DFT results

## Ga$_{3}$PtRu$_{2}$ [P4/mmm, #123]
HSE06 results
remark: doubtful: it includes the strain energy of another functional's geometry
formation energy from the elements: -0.61 eV per atom